Computed values

Sr4Ni3Sb (space group Pmm2) by HISS+SOC -> density of states within about 0.2 eV of the Fermi level 0.319 states/eV per atom
A15 Mo$_3$Pt by AM05 -> density of states within about 0.2 eV of the Fermi level 1.058 states/eV per atom
orthorhombic CrRu$_5$ (space group Cmmm, orthorhombic) by r2SCAN meta-GGA -> density of states within about 0.2 eV of the Fermi level 1.154 states/eV per atom
W5Al2CN2 (space group R-3m) by HSE06 hybrid DFT -> density of states within about 0.2 eV of the Fermi level 0.470 states/eV per atom
PuRu (space group Pm-3m), +0.8% uniaxial strain along [110] by r2SCAN meta-GGA (remark: doubtful) -> density of states within about 0.2 eV of the Fermi level 1.595 states/eV per atom, mean Fermi velocity 2.210 10⁵ m/s, spin polarisation near the Fermi level 66.47 %, largest spin moment on one atom 4.639 μB, energy relative to the unstrained cell 0.213 meV/atom, uniaxial stress, positive in tension 0.463 GPa
trigonal BaRhTeO$_6$ (space group P312, trigonal) by r2SCAN meta-GGA (remark: doubtful: the average over energy may be far from the value at the Fermi level itself, and can even change the other way) -> density of states within about 0.2 eV of the Fermi level 0.508 states/eV per atom
Cu3AsS3Se (space group Cm), -2.25% biaxial strain in the (010) plane, other dimensions held by MS-PBEl -> density of states within about 0.2 eV of the Fermi level 0.076 states/eV per atom
hexagonal MoTaS$_4$ (space group P$\bar{6}$m2, hexagonal), under uniaxial strain of -1% in the [0001] direction by DFT-LDA -> density of states within about 0.2 eV of the Fermi level 0.410 states/eV per atom, energy relative to the unstrained cell 0.469 meV/atom, uniaxial stress, positive in tension -0.894 GPa
tetragonal Pd$_2$SSe (space group P$\bar{4}$m2, tetragonal) by r2SCAN meta-GGA -> density of states within about 0.2 eV of the Fermi level 0.265 states/eV per atom, mean Fermi velocity 1.981 10⁵ m/s
orthorhombic NbW$_2$Pt$_2$Al$_4$ (space group C222, orthorhombic), pressurized to 2 GPa by HSE06 hybrid DFT (remark: doubtful: the average over energy may be far from the value at the Fermi level itself, and can even change the other way) -> density of states within about 0.2 eV of the Fermi level 0.433 states/eV per atom
Au4B (space group R-3m), -2.4% biaxial strain in the (0001) plane, other dimensions held by DFT (PBEsol) -> density of states within about 0.2 eV of the Fermi level 0.338 states/eV per atom, energy relative to the unstrained cell 20.11 meV/atom, mean in-plane stress, positive in tension -8.900 GPa
ScRhIn5 (space group P4/mmm) by r2SCAN meta-GGA -> density of states within about 0.2 eV of the Fermi level 0.299 states/eV per atom